* α-cristobalite SiO₂(101) with 4.9 Q³ silanols/nm², C atom (in C3H10NOSi; bonded to 3 H and N; one of 2 alike) of the adsorbed product of the step O-SiMe2(NMe2)* + H2O → O-SiMe(NMe2)(OH)* + CH4 (earlier: SiMe2(NMe2)2 binds at O-H and loses NMe2 as HNMe2), areal coverage of 0.61 per square nanometer: PBEsol ΔSCF on r2SCAN+rVV10 geometries (remark: its lab check passed, but had no case like this; the product may have lower forms) C 1s core ionization energy (relative to the vacuum level of the surface with no adsorbate, calibrated using one experimental peak) 291.02 eV
* NH₂/NH-terminated β-Si₃N₄(0001) with 6.0 NH₂ nm⁻² and 6.0 NH nm⁻², C atom (bonded to 2 H, and to N of the surface) of intact adsorbed CH2, areal coverage of 0.67 per square nanometer: HSE06 ΔSCF on r2SCAN+rVV10 geometries (remark: its lab check passed, but had no case like this; at best metastable, as a reacted form is lower) C 1s core ionization energy (relative to the vacuum level of the surface with no adsorbate, calibrated using one experimental peak) 287.08 eV
* gaseous bis(cyclopentadienyl)dimethyltitanium (TiCp2Me2), C atom (bonded to 3 H and Ti; one of 2 alike), isolated gas-phase molecule: PBEsol ΔSCF on r2SCAN+rVV10 geometries vacuum-referenced C 1s core-level binding energy calibrated against one experimental peak 288.47 eV, ΔEB(C 1s) relative to C bound to 4 H in CH₄(g) -2.37 eV
* (1̄11)-oriented monoclinic HfO₂ after surface hydroxylation (2.3 × 10¹⁴ terminal and 2.3 × 10¹⁴ bridging OH groups/cm²), C atom (in C9H21O3Ti; bonded to H, O and 2 C; one of 3 alike) of the adsorbed product of the step O-H* + Ti(OiPr)4 → O-Ti(OiPr)3* + iPrOH, areal coverage of 0.76 per square nanometer: PBEsol ΔSCF on r2SCAN+rVV10 geometries (remark: its lab check passed, but had no case like this; the product may have lower forms) C 1s core ionization energy (relative to the vacuum level of the surface with no adsorbate, calibrated using one experimental peak) 291.46 eV
* bare Cu(111), C atom (in CH3; bonded to 3 H, and to 3 Cu of the surface) of the adsorbed product of the step SiMe3* → SiMe2* + Me* (earlier: SiMe3(NMe2) dissociates at its bond to NMe2), coverage 1.14 per nm²: PBEsol ΔSCF on r2SCAN+rVV10 geometries (remark: its lab check passed, but had no case like this; the product may have lower forms) C 1s core-level binding energy (CLBE, Fermi-level reference, aligned to one measured peak) 283.87 eV
* bare Mo(110), C atom (in C4F4; bonded to C and F, and to 3 Mo of the surface) of reacted hexafluorobutadiene (split into C4F4 (on Mo) and 2 × F (on Mo)), coverage 0.89 per nm²: PBEsol ΔSCF on r2SCAN+rVV10 geometries (remark: its lab check passed, but had no case like this; other products may be lower) C 1s core-level binding energy (CLBE, Fermi-level reference, aligned to one measured peak) 285.47 eV
* clean (0001) surface of ruthenium, C atom (in CO; bonded to O, and to Ru of the surface) of reacted COS (split into CO (on Ru) and S (on Ru)), areal coverage of 0.99 per square nanometer: RPBE ΔSCF on r2SCAN+rVV10 geometries (remark: its lab check passed, but had no case like this; other products may be lower) C 1s core-level binding energy (CLBE, Fermi-level reference, aligned to one measured peak) 285.44 eV
* clean TiN(100) slab, C atom (bonded to N and 2 C; 4.2 Å above the adsorbate-free surface's top heavy atom) of intact adsorbed benzotriazole, areal coverage of 0.86 per square nanometer: r2SCAN ΔSCF on r2SCAN+rVV10 geometries (remark: its lab check passed, but had no case like this; the hole is probably overscreened in this small cell; a charge-transfer final state, so the main line may lie higher) C 1s core-level binding energy (CLBE, Fermi-level reference, aligned to one measured peak) 286.50 eV
* α-Al₂O₃ (0001) (hydroxylated, bridging OH: 15.3 nm⁻²), C atom (bonded to 3 H and Zn; one of 2 alike) of intact adsorbed ZnMe2, areal coverage of 0.73 per square nanometer: PBEsol ΔSCF on r2SCAN+rVV10 geometries (remark: its lab check passed, but had no case like this) C 1s core ionization energy (relative to the vacuum level of the surface with no adsorbate, calibrated using one experimental peak) 288.05 eV
* hydroxylated monoclinic ZrO2(-111), with 4.5 bridging OH per nm², C atom (in C3H5O2; bonded to 2 H and 2 C) of reacted EtCOOH (split into C3H5O2 (on Zr) and H (on O)), coverage 0.75 per nm²: PBEsol ΔSCF on r2SCAN+rVV10 geometries (remark: its lab check passed, but had no case like this; other products may be lower) C 1s core ionization energy (relative to the vacuum level of the surface with no adsorbate, calibrated using one experimental peak) 289.87 eV
* clean RuAl(110) slab, C atom (in C4H10AlO; bonded to H, O and 2 C) of reacted AlMe2(OiPr) (split into C4H10AlO (on Al and Ru) and CH3 (on Ru)), areal coverage of 1.00 per square nanometer: RPBE ΔSCF on r2SCAN+rVV10 geometries (remark: its lab check passed, but had no case like this; other products may be lower) C 1s core-level binding energy (CLBE, Fermi-level reference, aligned to one measured peak) 286.58 eV
* (100) surface of Si₀.₅Ge₀.₅ with each dimer capped by OH at silicon and H at germanium, the groups alternating sides along the row, C atom (in C3H9Si; bonded to 3 H and Si; one of 3 alike) of the adsorbed product of the step O-H* + SiMe3(NMe2) → O-SiMe3* + HNMe2, areal coverage of 0.82 per square nanometer: HSE06 ΔSCF on r2SCAN+rVV10 geometries (remark: its lab check passed, but had no case like this; one random arrangement of the alloy; the product may have lower forms) C 1s core ionization energy (relative to the vacuum level of the surface with no adsorbate, calibrated using one experimental peak) 288.73 eV
* amorphous InGaZnO₄ surface with OH at an areal density of 6.9 nm⁻², C atom (in C3H8AlO2; bonded to 3 H and C; one of 2 alike) of the adsorbed product of the step O-AlMe(OiPr)* + H2O → O-Al(OH)(OiPr)* + CH4 (earlier: AlMe2(OiPr) monomer binds at O-H and loses Me as CH4), areal coverage of 0.86 per square nanometer: r2SCAN ΔSCF on r2SCAN+rVV10 geometries (remark: its lab check passed, but had no case like this; one small patch, and a learned potential made the glass; the surface is metastable, as it has a lower form; the product may have lower forms) C 1s core ionization energy (relative to the vacuum level of the surface with no adsorbate, calibrated using one experimental peak) 289.76 eV
* clean (111) surface of iridium, C atom (in C2H5Zn; bonded to 2 H, C and Zn) of reacted ZnEt2 (split into C2H5Zn (on Ir) and C2H5 (on Ir)), areal coverage of 0.98 per square nanometer: r2SCAN ΔSCF on r2SCAN+rVV10 geometries (remark: its lab check passed, but had no case like this; other products may be lower) C 1s core-level binding energy (CLBE, Fermi-level reference, aligned to one measured peak) 282.72 eV
* gaseous 1-dimethylamino-2-methyl-2-propanol (Hdmamp), C atom (bonded to 2 H, N and C), isolated gas-phase molecule: HSE06 ΔSCF on r2SCAN+rVV10 geometries vacuum-referenced C 1s core-level binding energy calibrated against one experimental peak 291.09 eV, ΔEB(C 1s) relative to C bound to 4 H in CH₄(g) 0.25 eV
* bixbyite-phase In₂O₃(111) after hydroxylation, with 3.4 OH/nm² in bridging positions, C atom (in C2H5S; bonded to 3 H and C) of the adsorbed product of the step OH* + EtSH → SEt* + H2O, areal coverage of 0.56 per square nanometer: HSE06 ΔSCF on r2SCAN+rVV10 geometries (remark: its lab check passed, but had no case like this; the product may have lower forms) C 1s core ionization energy (relative to the vacuum level of the surface with no adsorbate, calibrated using one experimental peak) 289.19 eV